{"formula": "boron ingress at the (10-11) face of ruthenium", "case": "1.5 B atoms per nm², from the lowest-energy adsorption site to the lowest-energy subsurface site at depth ≤ 2.15 Å", "xc": "BEEF-vdW + harmonic transition-state theory on rescaled rev-vdW-DF2 geometries and vibrations", "remark": "not checked against measurements", "log10 of the rate constant in s⁻¹ (200 °C)": -5.6, "log10 of the rate constant in s⁻¹ (300 °C)": -2.3, "log10 of the rate constant in s⁻¹ (400 °C)": 0.0}
{"formula": "GeS2 (amorphous)", "case": "reaction Ge-S + HBr → Ge-Br + H-S of one molecule with one Ge-S bond, for cleavage of one 2.21 Å bond selected for a low transition-state energy, where the attacked Ge has 4 S neighbors and the departing S has 2 Ge neighbors, with an Ge–S–Ge angle of 99°", "xc": "transition-state theory on r²SCAN+rVV10", "remark": "not checked against measurements; a learned potential made the glass; may be several orders of magnitude too high; the attacked bond doesn't fully break; no tunnelling or back reaction", "log10 of the rate constant in s⁻¹ (once the molecule is beside the bond, 25 °C)": 4.7, "log10 of the rate per bond in s⁻¹ (in equilibrium with the gas at 1 bar, 25 °C)": 4.5}